First-principles data

At the hybrid DFT (HSE06) level, wz-GaN:Mg,Mo with 37.5% Mg and 12.5% Mo as percentages of all cation sites (stress-free, one quasi-random Ga24Mg18Mo6N48 cell, single domain) (remark: not checked against measurements) shows an elastic stiffness constant C$_{11}$ of 242 GPa, an elastic stiffness constant C$_{12}$ of 104 GPa, an elastic stiffness constant C$_{13}$ of 79 GPa, an elastic stiffness constant C$_{33}$ of 185 GPa and an elastic stiffness constant C$_{44}$ of 67 GPa.

According to DFT (r2SCAN), polar orthorhombic (Pca21) Hf0.5Zr0.5O2 with Sc on 3.12% of the cation sites and H on 1.56% of the anion sites (stress-free, one quasi-random Zr16Hf15ScO63H cell, single domain, axis 1 the long one and 3 along the polarization as counted from fluorite) (remark: not checked against measurements) has an elastic stiffness constant C$_{11}$ of 369 GPa, an elastic stiffness constant C$_{22}$ of 396 GPa, an elastic stiffness constant C$_{33}$ of 393 GPa, an elastic stiffness constant C$_{23}$ of 129 GPa, an elastic stiffness constant C$_{13}$ of 107 GPa and an elastic stiffness constant C$_{12}$ of 140 GPa.

At the r2SCAN+rVV10 level, polar orthorhombic (Pca21) Hf$_{0.75}$Zr$_{0.25}$O$_{2}$ with Al on 6.25% of the cation sites and compensating vacancies on 1.56% of the O sites (stress-free, one quasi-random Hf23Zr7Al2O63 cell, single domain, axis 1 the long one and 3 along the polarization as counted from fluorite) (remark: not checked against measurements) shows an elastic stiffness constant C$_{11}$ of 332 GPa, an elastic stiffness constant C$_{22}$ of 394 GPa, an elastic stiffness constant C$_{33}$ of 401 GPa, an elastic stiffness constant C$_{23}$ of 133 GPa, an elastic stiffness constant C$_{13}$ of 98 GPa and an elastic stiffness constant C$_{12}$ of 130 GPa.

At the DFT (PBEsol) level, Mg-doped polar orthorhombic (Pca2_1) HfO$_{2}$ with Mg on 3.12% of cation sites, compensating vacancies on 1.56% and uncompensated vacancies on 3.12% of the O sites (stress-free, one quasi-random Hf31MgO61 cell, single domain, axis 1 the long one and 3 along the polarization as counted from fluorite) (remark: not checked against measurements) shows an elastic stiffness constant C$_{11}$ of 361 GPa, an elastic stiffness constant C$_{22}$ of 369 GPa, an elastic stiffness constant C$_{33}$ of 364 GPa, an elastic stiffness constant C$_{23}$ of 126 GPa, an elastic stiffness constant C$_{13}$ of 114 GPa and an elastic stiffness constant C$_{12}$ of 144 GPa.

At the DFT (LDA) level, polar Pca2₁ HfO$_{2}$ with cation-site La and anion-site H fractions of 6.25% and 3.12% respectively (stress-free, one quasi-random Hf30La2O62H2 cell, single domain, axis 1 the long one and 3 along the polarization as counted from fluorite) (remark: not checked against measurements) shows an elastic stiffness constant C$_{11}$ of 393 GPa, an elastic stiffness constant C$_{22}$ of 388 GPa, an elastic stiffness constant C$_{33}$ of 375 GPa, an elastic stiffness constant C$_{23}$ of 136 GPa, an elastic stiffness constant C$_{13}$ of 127 GPa and an elastic stiffness constant C$_{12}$ of 162 GPa.

At the hybrid DFT (HSE06) level, polar orthorhombic (Pca2_1) Hf$_{0.5}$Zr$_{0.5}$O$_{2}$, Gd on 6.25% of cation sites, Ge on 3.12% of cation sites, compensating O vacancies on 1.56% of O sites (stress-free, one quasi-random Zr15Hf14Gd2GeO63 cell, single domain, axis 1 the long one and 3 along the polarization as counted from fluorite) (remark: not checked against measurements) shows an elastic stiffness constant C$_{11}$ of 312 GPa, an elastic stiffness constant C$_{22}$ of 388 GPa, an elastic stiffness constant C$_{33}$ of 391 GPa, an elastic stiffness constant C$_{23}$ of 128 GPa, an elastic stiffness constant C$_{13}$ of 101 GPa and an elastic stiffness constant C$_{12}$ of 124 GPa.

At the r2SCAN+rVV10 level, polar orthorhombic (Pca21) Hf$_{0.75}$Zr$_{0.25}$O$_{2}$ with Mg on 6.25% of the cation sites and compensating vacancies on 3.12% of the O sites (stress-free, one quasi-random Hf23Zr7Mg2O62 cell, single domain, axis 1 the long one and 3 along the polarization as counted from fluorite) (remark: not checked against measurements) shows an elastic stiffness constant C$_{11}$ of 366 GPa, an elastic stiffness constant C$_{22}$ of 390 GPa, an elastic stiffness constant C$_{33}$ of 399 GPa, an elastic stiffness constant C$_{23}$ of 132 GPa, an elastic stiffness constant C$_{13}$ of 112 GPa and an elastic stiffness constant C$_{12}$ of 146 GPa.

According to DFT (r2SCAN), wz-AlN:In,Gd with 8.33% In and 8.33% Gd as percentages of all cation sites (stress-free, one quasi-random Al40In4Gd4N48 cell, single domain) (remark: not checked against measurements) has an elastic stiffness constant C$_{11}$ of 336 GPa, an elastic stiffness constant C$_{12}$ of 134 GPa, an elastic stiffness constant C$_{13}$ of 108 GPa, an elastic stiffness constant C$_{33}$ of 328 GPa and an elastic stiffness constant C$_{44}$ of 97 GPa.

According to r2SCAN+rVV10, polar orthorhombic (Pca21) ZrO2 with Sc on 6.25% of the cation sites and W on 3.12% of the cation sites (stress-free, one quasi-random Zr29Sc2WO64 cell, single domain, axis 1 the long one and 3 along the polarization as counted from fluorite) (remark: not checked against measurements) has an elastic stiffness constant C$_{11}$ of 353 GPa, an elastic stiffness constant C$_{22}$ of 378 GPa, an elastic stiffness constant C$_{33}$ of 368 GPa, an elastic stiffness constant C$_{23}$ of 121 GPa, an elastic stiffness constant C$_{13}$ of 100 GPa and an elastic stiffness constant C$_{12}$ of 135 GPa.

According to DFT (LDA), polar orthorhombic (Pca21) HfO2 with Y on 12.5% of the cation sites and W on 6.25% of the cation sites (stress-free, one quasi-random Hf26Y4W2O64 cell, single domain, axis 1 the long one and 3 along the polarization as counted from fluorite) (remark: not checked against measurements) has an elastic stiffness constant C$_{11}$ of 368 GPa, an elastic stiffness constant C$_{22}$ of 381 GPa, an elastic stiffness constant C$_{33}$ of 371 GPa, an elastic stiffness constant C$_{23}$ of 130 GPa, an elastic stiffness constant C$_{13}$ of 118 GPa and an elastic stiffness constant C$_{12}$ of 148 GPa.

At the r2SCAN+rVV10 level, wurtzite-structure ZnO with 2.08% cation-site occupancy by tin and 2.08% charge-compensating metal-site vacancies (stress-free, one quasi-random Zn46SnO48 cell, single domain) (remark: not checked against measurements) shows an elastic stiffness constant C$_{11}$ of 198 GPa, an elastic stiffness constant C$_{12}$ of 127 GPa, an elastic stiffness constant C$_{13}$ of 107 GPa, an elastic stiffness constant C$_{33}$ of 189 GPa and an elastic stiffness constant C$_{44}$ of 36 GPa.

According to r2SCAN+rVV10, polar orthorhombic (Pca21) ZrO2 with Sr on 3.12% of the cation sites, compensating vacancies on 1.56% of the O sites and uncompensated vacancies on 3.12% of the O sites (stress-free, one quasi-random Zr31SrO61 cell, single domain, axis 1 the long one and 3 along the polarization as counted from fluorite) (remark: not checked against measurements) has an elastic stiffness constant C$_{11}$ of 344 GPa, an elastic stiffness constant C$_{22}$ of 351 GPa, an elastic stiffness constant C$_{33}$ of 342 GPa, an elastic stiffness constant C$_{23}$ of 118 GPa, an elastic stiffness constant C$_{13}$ of 110 GPa and an elastic stiffness constant C$_{12}$ of 138 GPa.

According to DFT (LDA), wurtzite ZnO with Li on 16.7% of the cation sites and Ga on 16.7% of the cation sites (stress-free, one quasi-random Zn32Li8Ga8O48 cell, single domain) (remark: not checked against measurements) has an elastic stiffness constant C$_{11}$ of 187 GPa, an elastic stiffness constant C$_{12}$ of 106 GPa, an elastic stiffness constant C$_{13}$ of 93 GPa, an elastic stiffness constant C$_{33}$ of 190 GPa and an elastic stiffness constant C$_{44}$ of 38 GPa.

According to DFT (LDA), polar orthorhombic (Pca21) HfO2 with La on 9.38% of the cation sites and V on 9.38% of the cation sites (stress-free, one quasi-random Hf26La3V3O64 cell, single domain, axis 1 the long one and 3 along the polarization as counted from fluorite) (remark: not checked against measurements) has an elastic stiffness constant C$_{11}$ of 119 GPa, an elastic stiffness constant C$_{22}$ of 301 GPa, an elastic stiffness constant C$_{33}$ of 321 GPa, an elastic stiffness constant C$_{23}$ of 93 GPa, an elastic stiffness constant C$_{13}$ of 28 GPa and an elastic stiffness constant C$_{12}$ of 38 GPa.

At the DFT (r2SCAN) level, wurtzite ZnO with Na on 16.7% of the cation sites and B on 16.7% of the cation sites (stress-free, one quasi-random Zn32Na8B8O48 cell, single domain) (remark: not checked against measurements) shows an elastic stiffness constant C$_{11}$ of 142 GPa, an elastic stiffness constant C$_{12}$ of 77 GPa, an elastic stiffness constant C$_{13}$ of 65 GPa, an elastic stiffness constant C$_{33}$ of 136 GPa and an elastic stiffness constant C$_{44}$ of 31 GPa.

At the r2SCAN+rVV10 level, GaN (wurtzite), Cr content 8.33% of cation sites (stress-free, one quasi-random Ga44Cr4N48 cell, single domain) (remark: not checked against measurements; the gap is narrow, which makes responses unsure) shows an elastic stiffness constant C$_{11}$ of 328 GPa, an elastic stiffness constant C$_{12}$ of 160 GPa, an elastic stiffness constant C$_{13}$ of 106 GPa, an elastic stiffness constant C$_{33}$ of 378 GPa and an elastic stiffness constant C$_{44}$ of 80 GPa.

At the hybrid DFT (HSE06) level, polar orthorhombic (Pca21) HfO$_{2}$ with Pr on 18.8% of the cation sites and compensating vacancies on 4.69% of the O sites (stress-free, one quasi-random Hf26Pr6O61 cell, single domain, axis 1 the long one and 3 along the polarization as counted from fluorite) (remark: not checked against measurements; the polar phase is strongly distorted) shows an elastic stiffness constant C$_{11}$ of 330 GPa, an elastic stiffness constant C$_{22}$ of 360 GPa, an elastic stiffness constant C$_{33}$ of 360 GPa, an elastic stiffness constant C$_{23}$ of 129 GPa, an elastic stiffness constant C$_{13}$ of 107 GPa and an elastic stiffness constant C$_{12}$ of 123 GPa.

According to hybrid DFT (HSE06), polar Pca2₁ Hf$_{0.5}$Zr$_{0.5}$O$_{2}$ with cation-site Al and anion-site Cl fractions of 6.25% and 3.12% respectively (stress-free, one quasi-random Hf15Zr15Al2O62Cl2 cell, single domain, axis 1 the long one and 3 along the polarization as counted from fluorite) (remark: not checked against measurements) has an elastic stiffness constant C$_{11}$ of 230 GPa, an elastic stiffness constant C$_{22}$ of 374 GPa, an elastic stiffness constant C$_{33}$ of 369 GPa, an elastic stiffness constant C$_{23}$ of 117 GPa, an elastic stiffness constant C$_{13}$ of 47 GPa and an elastic stiffness constant C$_{12}$ of 91 GPa.

According to DFT (PBEsol), wz-AlN:Ga,Gd with 4.17% Ga and 4.17% Gd as percentages of all cation sites (stress-free, one quasi-random Al44Ga2Gd2N48 cell, single domain) (remark: not checked against measurements) has an elastic stiffness constant C$_{11}$ of 349 GPa, an elastic stiffness constant C$_{12}$ of 135 GPa, an elastic stiffness constant C$_{13}$ of 110 GPa, an elastic stiffness constant C$_{33}$ of 332 GPa and an elastic stiffness constant C$_{44}$ of 101 GPa.

According to DFT (r2SCAN), wz-GaN:Ca,Ti with 8.33% Ca and 8.33% Ti as percentages of all cation sites ((0001) film at 0% biaxial strain, one quasi-random Ga40Ca4Ti4N48 cell, single domain) (remark: not checked against measurements) has an elastic stiffness constant C$_{11}$ of 302 GPa, an elastic stiffness constant C$_{12}$ of 130 GPa, an elastic stiffness constant C$_{13}$ of 104 GPa, an elastic stiffness constant C$_{33}$ of 303 GPa and an elastic stiffness constant C$_{44}$ of 81 GPa.

According to DFT (PBEsol), polar orthorhombic (Pca21) ZrO2 with Ce on 12.5% of the cation sites, with the dopants filling adjacent cation planes in turn, normal to the polar phase's a axis (stress-free, Zr28Ce4O64 cell, single domain, axis 1 the long one and 3 along the polarization as counted from fluorite) (remark: not checked against measurements) has an elastic stiffness constant C$_{11}$ of 340 GPa, an elastic stiffness constant C$_{22}$ of 358 GPa, an elastic stiffness constant C$_{33}$ of 339 GPa, an elastic stiffness constant C$_{23}$ of 122 GPa, an elastic stiffness constant C$_{13}$ of 112 GPa and an elastic stiffness constant C$_{12}$ of 145 GPa.

According to DFT (LDA), polar orthorhombic (Pca21) HfO$_{2}$ with Mg on 6.25% of the cation sites and Mo on 6.25% of the cation sites (stress-free, one quasi-random Hf28Mg2Mo2O64 cell, single domain, axis 1 the long one and 3 along the polarization as counted from fluorite) (remark: not checked against measurements) has an elastic stiffness constant C$_{11}$ of 386 GPa, an elastic stiffness constant C$_{22}$ of 392 GPa, an elastic stiffness constant C$_{33}$ of 381 GPa, an elastic stiffness constant C$_{23}$ of 130 GPa, an elastic stiffness constant C$_{13}$ of 117 GPa and an elastic stiffness constant C$_{12}$ of 152 GPa.

According to DFT (LDA), wurtzite-structure Zn$_{0.67}$Mg$_{0.33}$O with 4.17% cation-site occupancy by silicon and 4.17% charge-compensating metal-site vacancies (stress-free, one quasi-random Zn28Mg16Si2O48 cell, single domain) (remark: not checked against measurements) has an elastic stiffness constant C$_{11}$ of 190 GPa, an elastic stiffness constant C$_{12}$ of 111 GPa, an elastic stiffness constant C$_{13}$ of 95 GPa, an elastic stiffness constant C$_{33}$ of 167 GPa and an elastic stiffness constant C$_{44}$ of 40 GPa.

At the DFT (PBEsol) level, wz-AlN:Sr,Hf with 12.5% Sr and 12.5% Hf as percentages of all cation sites (stress-free, one quasi-random Al36Sr6Hf6N48 cell, single domain) (remark: not checked against measurements) shows an elastic stiffness constant C$_{11}$ of 264 GPa, an elastic stiffness constant C$_{12}$ of 123 GPa, an elastic stiffness constant C$_{13}$ of 106 GPa, an elastic stiffness constant C$_{33}$ of 242 GPa and an elastic stiffness constant C$_{44}$ of 76 GPa.

At the r2SCAN+rVV10 level, polar orthorhombic (Pca21) ZrO$_{2}$ with La on 12.5% of the cation sites and Mo on 6.25% of the cation sites (stress-free, one quasi-random Zr26La4Mo2O64 cell, single domain, axis 1 the long one and 3 along the polarization as counted from fluorite) (remark: not checked against measurements) shows an elastic stiffness constant C$_{11}$ of 261 GPa, an elastic stiffness constant C$_{22}$ of 322 GPa, an elastic stiffness constant C$_{33}$ of 321 GPa, an elastic stiffness constant C$_{23}$ of 120 GPa, an elastic stiffness constant C$_{13}$ of 88 GPa and an elastic stiffness constant C$_{12}$ of 110 GPa.

According to DFT (PBEsol), polar orthorhombic (Pca21) Hf$_{0.25}$Zr$_{0.75}$O$_{2}$ with Y on 6.25% of the cation sites and compensating vacancies on 1.56% of the O sites (stress-free, one quasi-random Zr23Hf7Y2O63 cell, single domain, axis 1 the long one and 3 along the polarization as counted from fluorite) (remark: not checked against measurements) has an elastic stiffness constant C$_{11}$ of 353 GPa, an elastic stiffness constant C$_{22}$ of 366 GPa, an elastic stiffness constant C$_{33}$ of 361 GPa, an elastic stiffness constant C$_{23}$ of 124 GPa, an elastic stiffness constant C$_{13}$ of 114 GPa and an elastic stiffness constant C$_{12}$ of 145 GPa.

According to DFT (PBEsol), polar orthorhombic (Pca21) Hf$_{0.75}$Zr$_{0.25}$O$_{2}$ with Mg on 3.12% of the cation sites and compensating vacancies on 1.56% of the O sites (stress-free, one quasi-random Hf23Zr8MgO63 cell, single domain, axis 1 the long one and 3 along the polarization as counted from fluorite) (remark: not checked against measurements) has an elastic stiffness constant C$_{11}$ of 367 GPa, an elastic stiffness constant C$_{22}$ of 380 GPa, an elastic stiffness constant C$_{33}$ of 379 GPa, an elastic stiffness constant C$_{23}$ of 127 GPa, an elastic stiffness constant C$_{13}$ of 114 GPa and an elastic stiffness constant C$_{12}$ of 144 GPa.

At the r2SCAN+rVV10 level, non-centrosymmetric orthorhombic Pca21 ZrO$_{2}$ with Se on 3.12% of the anion positions (stress-free, Zr32O62Se2 cell, single domain, axis 1 the long one and 3 along the polarization as counted from fluorite) (remark: not checked against measurements) shows an elastic stiffness constant C$_{11}$ of 357 GPa, an elastic stiffness constant C$_{22}$ of 329 GPa, an elastic stiffness constant C$_{33}$ of 323 GPa, an elastic stiffness constant C$_{23}$ of 119 GPa, an elastic stiffness constant C$_{13}$ of 106 GPa and an elastic stiffness constant C$_{12}$ of 159 GPa.

According to DFT (r2SCAN), polar orthorhombic (Pca21) HfO2 with Y on 3.12% of the cation sites and P on 3.12% of the cation sites (stress-free, one quasi-random Hf30YPO64 cell, single domain, axis 1 the long one and 3 along the polarization as counted from fluorite) (remark: not checked against measurements) has an elastic stiffness constant C$_{11}$ of 336 GPa, an elastic stiffness constant C$_{22}$ of 376 GPa, an elastic stiffness constant C$_{33}$ of 374 GPa, an elastic stiffness constant C$_{23}$ of 133 GPa, an elastic stiffness constant C$_{13}$ of 106 GPa and an elastic stiffness constant C$_{12}$ of 129 GPa.

According to DFT (r2SCAN), C-doped Pca2₁ ZrO$_{2}$ with C substituting on 3.12% of the anion sublattice and compensating O vacancies on 3.12% of O sites (stress-free, Zr32C2O60 cell, single domain, axis 1 the long one and 3 along the polarization as counted from fluorite) (remark: not checked against measurements) has an elastic stiffness constant C$_{11}$ of 341 GPa, an elastic stiffness constant C$_{22}$ of 393 GPa, an elastic stiffness constant C$_{33}$ of 393 GPa, an elastic stiffness constant C$_{23}$ of 134 GPa, an elastic stiffness constant C$_{13}$ of 107 GPa and an elastic stiffness constant C$_{12}$ of 134 GPa.